Calculated properties

crystal & system & theory & remark & Arrhenius Ea of the reaction from the adsorbed state at 250 °C [eV] & log10(k/s⁻¹) from the adsorbed state at 250 °C & log10 of the back-reaction rate constant in s⁻¹ at 250 °C & log10 of the reactive uptake coefficient at 250 °C \\
\hline
amorphous SiO2 with 4.1 OH per nm² & reaction C2H5O* + H2 → EtOH + H* at a full inhibitor layer of ethanol (bound by EtOH + OH* → C2H5O* + H2O; 3.4 per nm²), 1.45 nm² cell, gas at 10 Pa & transition-state theory on ωB97M-V//r2SCAN+rVV10 & r2SCAN+rVV10 missed its lab check on layers' densities and losses; one patch of a glass that a learned potential made; the saddle covers only part of the step; the slab has a lower form & 2.36 & -12.6 & -0.9 & -24.6 \\